DFT results

[PET-OMat-S+D3(BJ) (machine-learned potential)] rhombohedral Sn3S5Se (R3, no. 146), nanosheet, 1L: cleavage energy = 0.32 J/m²
[PBE0@PBE] MgZnTe2 (P3m1), (11-20) surface, 6.7 Å film: electron affinity = 2.75 eV
[PBEsol] cubic GdN(001) surface (Fm-3m, no. 225), thickness t = 12.2 Å: magnetic moment = 3.50 μB per atom
[PBEsol] cubic RuRhAgAl (F-43m, no. 216), neutral V_Ru center, 32-atom cell, μi = μi(pure element) (remark: doubtful: it includes the strain energy of another functional's geometry): formation energy = -0.41 eV
[PBEsol] tetragonal RbKLa2Mg4O8 (I4/mmm, no. 139): volume = 14.9 Å³ per atom
[SCAN] cubic CaCl2(111) surface (Fm-3m, no. 225), thickness t = 11.5 Å (remark: doubtful: it includes the strain energy of another functional's geometry): surface energy = 0.23 J/m²
[HSE06@PBE] alpha-quartz GeO2(0001) surface, thickness t = 13.4 Å: computed smallest direct gap = 5.188 eV; vs measured: bulk GeO2 (hexagonal, quartz type, P3121): band gap = 6.6 eV
[rev-vdW-DF2] BiBr3 (C2/m), sheet, 2 layers: computed band gap = 2.78 eV
[PBEsol] trigonal Cu2InAlO4(10-10) surface (P-3m1, no. 164), thickness t = 13.3 Å: ionization energy = 4.92 eV
[r2SCAN] rhombohedral LaOF(0001) surface, thickness t = 6.7 Å: computed smallest direct gap = 5.040 eV
[HSE06@PBE] B3N2P (Imm2), (100) surface, 4.1 Å film: computed band gap = 0.81 eV
[LDA] hcp Co(0001) surface (P63/mmc, no. 194), thickness t = 7.9 Å (remark: doubtful: it includes the strain energy of another functional's geometry): surface energy = 3.49 J/m²; vs measured: Co (β (HCP), P63/mmc): mean surface energy = 2.1 J/m²